Simulation summary

HISS run on tetragonal ordered In0.2Al0.8P (100) (I-4, No. 82), 17.5 Å thin film finished: calculated band gap = 1.6 eV
PET-OMat-S (machine-learned potential) run on cubic Nb3Au (Pm-3n, No. 223), Mo at the Au position, substituted fraction x = 1/8 finished: substitution energy = 0.2 eV
r²SCAN run on Sr2BeP2 (Cmc21) finished: lattice constant a = 3.990 Å, lattice constant b = 17.04 Å, lattice constant c = 7.295 Å, density = 3.297 g/cm³, mean distance to the nearest neighbour = 2.521 Å, shortest distance between two atoms = 2.130 Å
r²SCAN run on Ta2W4CN5 (P3m1), neutral W vacancy (site 1 of 4), 48-atom cell, from the pure elements finished: defect formation energy = 0.9 eV
HSE06 run on trigonal ordered Cd0.25Hg0.5Zn0.25S (11-20) (P3m1, No. 156), 6.1 Å thin film finished: electron affinity = 4.0 eV
rev-vdW-DF2 run on monoclinic ordered In0.25Ga0.75Te0.25Se0.5S0.25 (Pm, No. 6) finished: bulk modulus = 26 GPa
HSE06 run on monoclinic HCuTlSO5 (P21/m, No. 11) (remark: doubtful) finished: calculated widest gap near the Fermi level = 3.775 eV
r²SCAN run on Pb4Cd2TeSSe4 (C2) finished: calculated band gap = 0.6 eV
TASK run on hexagonal Te2Se (P63mc, No. 186), 2D form, 1 monolayer finished: mean electron mass = 0.14 electron masses
r²SCAN run on CuCNS (P63mc), Sn substituting for S, 1 in 8 finished: lattice constant a = 3.827 Å, lattice constant c = 11.04 Å, mean distance from the doped site to its nearest neighbour = 2.180 Å, change in volume per atom = 3.222 %
r²SCAN run on triclinic Ca4Ni4OF23 (P1, No. 1) finished: lattice constant a = 7.429 Å, lattice constant b = 7.447 Å, lattice constant c = 7.473 Å
HSE06 run on tetragonal ordered Ba0.5Ca0.5Te2 (100) (P4/nbm, No. 125), 10.3 Å thin film finished: electron affinity = 3.4 eV